Calculated properties

When an indium substitutional on lanthanum (InLa) in hexagonal La2O3 [P-3m1, trigonal] is calculated with DFT-r2SCAN, the distance from the In atom to its nearest neighbour, O (charge +2) is 2.09 Å, the displacement of the In atom from the lattice site (charge +2) is 0.55 Å, the distance from the In atom to its nearest neighbour, O (charge 0) is 2.07 Å, the displacement of the In atom from the lattice site (charge 0) is 0.40 Å, the distance from the In atom to its nearest neighbour, O (charge -2) is 2.42 Å and the displacement of the In atom from the lattice site (charge -2) is 0.24 Å.